First-principles data

## porous organosilicate glass (SiCOH) with two methyl groups to three Si (modelled as Si27C18O45H54), one Ar atom, at one cell's lowest site, centred 2.83 Å from the nearest atom of the undisturbed glass, closest contact Ar to H 2.98 Å
r2SCAN on r2SCAN+rVV10 geometries results
remark: not checked against measurements; the glass is a bond-switching model
ΔE_sol (free gas → dissolved state, negative if exothermic): -0.05 eV

## tricarbonyl(1,3-cyclohexadiene)ruthenium adsorbed on amorphous Si2N2O with 1.7 NH2, 3.4 OH and 3.4 NH per nm², adsorbed as the whole molecule, 0.85 per square nanometre
r2SCAN+rVV10 results
remark: one small patch, and a learned potential made the glass; the surface is metastable, as it has a lower form
q_ads (Bader, net): 0.00 e
ΔE_vac on adsorption: 0.13 eV

## decomposition CH3NHC* → CH3NC* + H* over MnP-structured RhSi (011), Si termination, axes b < a < c
optB88-vdW//rev-vdW-DF2 results
remark: not checked against measurements
ΔE_r (each adsorbed species calculated separately): -0.15 eV

## aqueous cleavage of the Si-C bond of Si(OH)3-CH2NH2 (a cluster model of a low-k film, as made or after a plasma) by HF, 3 extra explicit H2O, [etchant] = 1 M, associative pathway
PBE0-D3(BJ)/SMD//B3LYP-D4 results
remark: this method missed its lab check
activation free energy at 25 °C (largest rise from the reactants or any earlier minimum): 118.6 kJ/mol
log10(k_Eyring/s⁻¹) per bond at 25 °C with 1 mol/L etchant: -8.0

## ordered Hf0.5Zr0.5O2 (#7), oxygen divacancy, polar orthorhombic phase, Hf and Zr in alternate (001) planes, charge -1, spin 1/2, on the O site with 2 Hf and 2 Zr at a mean 2.19 Å and the O site with 2 Hf and 2 Zr at a mean 2.19 Å, about C1 symmetry, nucleus: Zr with 6 O at 2.09 to 2.33 Å, 3.44 Å from the atom with the most spin
r2SCAN on HSE06 geometries results
remark: not checked against measurements; this charge is never the stable one
⁹¹Zr quadrupole coupling constant C_Q: -21.3 MHz

## isolated neutral Mg–Mo diatomic system, zero of energy at infinitely separated atoms, lowest electronic state obtained
scalar-relativistic MP2 results
remark: not checked against measurements
interaction energy ΔE_int at 0.25 Å: 5798.0 eV
interaction energy ΔE_int at 0.3 Å: 3775.4 eV
interaction energy ΔE_int at 0.35 Å: 2592.9 eV
interaction energy ΔE_int at 0.4 Å: 1861.9 eV
interaction energy ΔE_int at 0.45 Å: 1370.8 eV
interaction energy ΔE_int at 0.5 Å: 1007.4 eV

## SiO2(101) surface (α-cristobalite) bearing 4.9 OH/nm² as single silanols, reaction O-Hf(NEt2)3* → O-Hf(NHEt)(NEt2)2* + CH2=CH2 (alkene elimination; following O-H* + Hf(NEt2)4 → O-Hf(NEt2)3* + HNEt2; the grafted Hf is bonded to one O and one OH of the surface), 1.63 nm² surface cell
transition-state theory on RPBE//r2SCAN+rVV10 results
remark: not checked against measurements
log₁₀ of the first-order rate constant for crossing the barrier from an intermediate, in s⁻¹, at 100 °C: -15.9
log₁₀ of the first-order rate constant for crossing the barrier from an intermediate, in s⁻¹, at 200 °C: -9.7
log₁₀ of the first-order rate constant for crossing the barrier from an intermediate, in s⁻¹, at 300 °C: -5.7
log₁₀ of the first-order rate constant for crossing the barrier from an intermediate, in s⁻¹, at 400 °C: -2.8

## Co solute at the Σ5(210)[001] STGB in fcc Rh, X_Rh substitutional at the GB, distance to GB plane 3.7 Å, one X atom per 0.81 nm²
r²SCAN results
remark: this method missed its lab check
E_seg relative to a substitutional site in bulk Rh (negative if bound): -0.08 eV

## TiSi2 (Fddd), C54 structure, axes b < a < c, in tension along [110], other stresses relaxed
r²SCAN results
true tensile stress σ at ε = 1%: 2.88 GPa
true tensile stress σ at ε = 2.5%: 6.85 GPa
true tensile stress σ at ε = 5%: 12.5 GPa
true tensile stress σ at ε = 7.5%: 16.9 GPa
true tensile stress σ at ε = 10%: 20.1 GPa
true tensile stress σ at ε = 12.5%: 22.2 GPa

## amorphous HfO2 surface with an OH density of 6.7 nm⁻², tetrakis(tert-butoxo)hafnium adsorbed on a full inhibitor layer of (dimethylamino)trimethylsilane (bound by SiMe3(NMe2) + H* → SiC3H9* + C2H7N; 2.5 per nm²), 1.19 nm² supercell
r2SCAN+rVV10 results
remark: crowded by its periodic images; one patch of a glass that a learned potential made
minimum molecule–inhibitor H–H distance: 2.13 Å
height of the precursor Hf atom above the topmost heavy atom of the undisturbed layer: 1.6 Å
net Bader charge on the adsorbed molecule: 0.00 e

## polar orthorhombic (Pca21) ZrO2 with Sc on 6.25% of the cation sites, compensating vacancies on 1.56% of the O sites and uncompensated vacancies on 1.56% of the O sites, stress-free, one quasi-random Zr30Sc2O62 cell, lowest unconstrained path found for polarization reversal in 32 formula units
r2SCAN+rVV10 results
V_TS per cation: 33.79 Å³
calculated band gap E_g (at the transition state): 1.64 eV

## amorphous oxide of In and Zn in the atomic ratio 2:1, H atom (neighbours In at 1.91 Å (which has 5 O), In at 1.92 Å (5 O); nearest O at 2.46 and 2.51 Å) at interstitial H (charge -1; as H on metal; nearest metals In at 1.9 Å, In at 1.9 Å, In at 3.0 Å, In at 3.1 Å and In at 3.4 Å)
HSE06 on r2SCAN geometries results
remark: such values missed their lab check, which had only other elements; a learned potential made the glass; the structure isn't a minimum in HSE06; usually not the lowest form at this charge
²H quadrupole coupling constant C_Q: 0.038 MHz
EFG asymmetry parameter η: 0.65